LiNiPaSe3 in P21/m | r²SCAN | atomic volume: 20.9 Å^3/atom